At the r2SCAN level, Sc3S4 (space group C2/m) shows a color coordinate L* of 48, a CIE a* of -1, a CIE 1976 b* coordinate of -12 and a colour coordinate C* (CIELAB) of 12. At the r2SCAN level, Ti2Ni (space group I4/mcm) shows a color coordinate L* of 78, a CIE a* of -2, a CIE 1976 b* coordinate of 3 and a colour coordinate C* (CIELAB) of 3. At the r2SCAN level, SrRu2Ge3 (space group Cmcm) shows a color coordinate L* of 73, a CIE a* of 2, a CIE 1976 b* coordinate of 5 and a colour coordinate C* (CIELAB) of 5. At the r2SCAN level, HfZrGeC (space group P-6m2) shows a color coordinate L* of 77, a CIE a* of 0.00, a CIE 1976 b* coordinate of 0.00 and a colour coordinate C* (CIELAB) of 0.00. According to r2SCAN, Ba2MgZn4In3 (space group P-4m2) has a color coordinate L* of 79, a CIE a* of 0.00, a CIE 1976 b* coordinate of 0.00 and a colour coordinate C* (CIELAB) of 0.00. At the r2SCAN level, MgNb2Rh2 (space group P4/mbm) shows a color coordinate L* of 79, a CIE a* of 1, a CIE 1976 b* coordinate of 1 and a colour coordinate C* (CIELAB) of 2. According to r2SCAN, Sc6Ni5Ir (space group Cmmm) has a color coordinate L* of 65, a CIE a* of 9, a CIE 1976 b* coordinate of -2 and a colour coordinate C* (CIELAB) of 9. According to r2SCAN, Y3CuAg2 (space group P4/mmm) has a color coordinate L* of 70, a CIE a* of 6, a CIE 1976 b* coordinate of 7 and a colour coordinate C* (CIELAB) of 10. According to r2SCAN, ScHf3Rh4 (space group Pmmm) has a color coordinate L* of 69, a CIE a* of 13, a CIE 1976 b* coordinate of 11 and a colour coordinate C* (CIELAB) of 17. According to r2SCAN, Mg4Sn3 (space group Immm) has a color coordinate L* of 89, a CIE a* of -3, a CIE 1976 b* coordinate of -4 and a colour coordinate C* (CIELAB) of 5. At the r2SCAN level, Zr3Ni2PdZn3 (space group P-62m) shows a color coordinate L* of 80, a CIE a* of -1, a CIE 1976 b* coordinate of 2 and a colour coordinate C* (CIELAB) of 2. At the r2SCAN level, HfRuRhGa (space group F-43m) shows a color coordinate L* of 75, a CIE a* of 1, a CIE 1976 b* coordinate of 8 and a colour coordinate C* (CIELAB) of 8. According to r2SCAN, TiAgAu2 (space group P4/mmm) has a color coordinate L* of 78, a CIE a* of 5, a CIE 1976 b* coordinate of 5 and a colour coordinate C* (CIELAB) of 7. At the r2SCAN level, Sr2Pt3ZnGa4 (space group P-4m2) shows a color coordinate L* of 83, a CIE a* of 0.00, a CIE 1976 b* coordinate of 2 and a colour coordinate C* (CIELAB) of 2. At the r2SCAN level, Y2Rh6P (space group Fm-3m) shows a color coordinate L* of 81, a CIE a* of -3, a CIE 1976 b* coordinate of 10 and a colour coordinate C* (CIELAB) of 11. According to r2SCAN, HfPd9Zn2 (space group P4/mmm) has a color coordinate L* of 83, a CIE a* of -8, a CIE 1976 b* coordinate of -3 and a colour coordinate C* (CIELAB) of 8. According to r2SCAN, HfNb2Ga (space group Cmcm) has a color coordinate L* of 81, a CIE a* of -2, a CIE 1976 b* coordinate of 8 and a colour coordinate C* (CIELAB) of 8. At the r2SCAN+rVV10 level, LaHoPdTe3 (space group P21/m) shows a color coordinate L* of 70, a CIE a* of -1, a CIE 1976 b* coordinate of 1 and a colour coordinate C* (CIELAB) of 2. According to r2SCAN, Mg2NiZn (space group Imm2) has a color coordinate L* of 82, a CIE a* of -5, a CIE 1976 b* coordinate of -5 and a colour coordinate C* (CIELAB) of 7. At the r2SCAN level, Ti2PtZn (space group I4/mmm) shows a color coordinate L* of 75, a CIE a* of 4, a CIE 1976 b* coordinate of 1 and a colour coordinate C* (CIELAB) of 4. According to r2SCAN, Ta3Nb3Pd2 (space group C2/m) has a color coordinate L* of 83, a CIE a* of 0.00, a CIE 1976 b* coordinate of 4 and a colour coordinate C* (CIELAB) of 4. At the r2SCAN level, Y2Pd4InGa3 (space group P-4m2) shows a color coordinate L* of 79, a CIE a* of 5, a CIE 1976 b* coordinate of 16 and a colour coordinate C* (CIELAB) of 17. According to r2SCAN, Mg2Rh3Al (space group Cmmm) has a color coordinate L* of 78, a CIE a* of -1, a CIE 1976 b* coordinate of 3 and a colour coordinate C* (CIELAB) of 3. At the r2SCAN level, Ti2MnGa (space group P4/mmm) shows a color coordinate L* of 80, a CIE a* of -2, a CIE 1976 b* coordinate of -3 and a colour coordinate C* (CIELAB) of 4. According to r2SCAN, YCuIn (space group P-62m) has a color coordinate L* of 77, a CIE a* of -1, a CIE 1976 b* coordinate of 5 and a colour coordinate C* (CIELAB) of 5. According to r2SCAN, Ti4AlGe6Si (space group I-4m2) has a color coordinate L* of 78, a CIE a* of -1, a CIE 1976 b* coordinate of 0.00 and a colour coordinate C* (CIELAB) of 1. According to r2SCAN, Y2Ni4Al3 (space group Cmce) has a color coordinate L* of 80, a CIE a* of 0.00, a CIE 1976 b* coordinate of 6 and a colour coordinate C* (CIELAB) of 6. According to r2SCAN, La2Ni4AuGe3 (space group P-4m2) has a color coordinate L* of 78, a CIE a* of 1, a CIE 1976 b* coordinate of 11 and a colour coordinate C* (CIELAB) of 11. According to r2SCAN, Ba3Rh3In (space group Cmcm) has a color coordinate L* of 76, a CIE a* of 1, a CIE 1976 b* coordinate of -1 and a colour coordinate C* (CIELAB) of 2. At the r2SCAN level, TbB2 (space group P6/mmm) shows a color coordinate L* of 64, a CIE a* of 2, a CIE 1976 b* coordinate of 8 and a colour coordinate C* (CIELAB) of 8. According to r2SCAN, ZrRh6Ga5 (space group Cmmm) has a color coordinate L* of 74, a CIE a* of 0.00, a CIE 1976 b* coordinate of -1 and a colour coordinate C* (CIELAB) of 1. At the r2SCAN level, SmNi2As2 (space group I4/mmm) shows a color coordinate L* of 76, a CIE a* of 0.00, a CIE 1976 b* coordinate of 10 and a colour coordinate C* (CIELAB) of 10.